a-InGaZnO4 model prepared by cooling at 3 K/ps, Ga atom (with a share of the trapped electrons; neighbours O at 1.84, 1.90 and 1.99 Å; nearest metal In at 2.53 Å; 2.38 Å from the defect) at interstitial H (charge -1; as a hydroxyl; nearest metals Ga at 2.4 Å, Ga at 2.4 Å, Zn at 2.5 Å, In at 3.1 Å and In at 3.2 Å) by LAK on r²SCAN geometries (remark: such values missed their lab check; a learned potential made the glass; metals trap two of the electrons, and in HSE06 such forms are almost never as stable as charge +1; includes a lasting rearrangement of the glass) -> quadrupole coupling C_Q of ⁷¹Ga -29.9 MHz, field-gradient asymmetry η 0.65
amorphous In-Ga-Zn oxide (In:Ga:Zn = 2:1:1), Ga atom (bonded to 5 O; 3.30 Å from the defect) at an O vacancy (charge 0; the missing O was bonded to 3 In; nearest metals In at 1.7 Å, In at 1.9 Å, In at 2.3 Å, In at 3.1 Å and Ga at 3.3 Å) by r2SCAN meta-GGA (remark: such values missed their lab check; a learned potential made the glass) -> quadrupole coupling C_Q of ⁷¹Ga 15.1 MHz, field-gradient asymmetry η 0.51